DFT results

At the r2SCAN meta-GGA level, As_O (site 1 of 2) in h-barium titanium oxide (site fraction 1/18) shows a unit-cell parameter a of 5.780 angstrom, a length of lattice vector c of 14.39 angstrom, an average distance from the impurity site to the 2 nearest atoms of 2.618 angstrom and a ΔV_atom/V_atom of 5.067 %.
At the r2SCAN meta-GGA level, a neutral B-on-Mn antisite (8-fold site) in Mn5BGe3 (P63/mcm) (36-atom cell) shows a density of electronic states g(E) within roughly 0.4 eV on either side of the Fermi level of 0.404 states/eV per atom, a spin polarization near E_F of -13.34 %, a net spin magnetic moment per cell of 50.08 μB and a highest spin magnetic moment among all atomic sites of 3.014 μB.
At the SevenNet-0 (machine-learned potential) level, Ta_Nb in RhNb (P4/mmm) (site fraction 1/16) shows a ΔE_sub of -0.20 eV.
At the N12 level, the (100) surface of ScInZnSe3 (P21/m) (14.6 Å film) shows an ionization potential (IP) of 4.69 eV.
According to TM, the (11-20) surface of AlB2-type BaGa2 (P6/mmm) (8.7 Å film) has a work function φ of 2.96 eV.
According to mBEEF, the (100) surface of TiPtPdAu (I-4m2) (7.9 Å film) has a density of electronic states g(E) within roughly 0.2 eV on either side of the Fermi level of 0.896 states/eV per atom.
According to HSE06+D3(BJ), C_N (site 1 of 9) in BiN9 (P-1) (site fraction 1/36) (remark: doubtful) has a theoretical largest energy gap near the Fermi level of 1.718 eV.
At the DFT (PBEsol) level, AuIrNb6 (Pm-3) shows a theoretical VBM–CBM gap of 0.00 eV.